First-principles data

## PdAl2S4 in Fddd, no. 70
r2SCAN results
V/N: 25.2 Å3/atom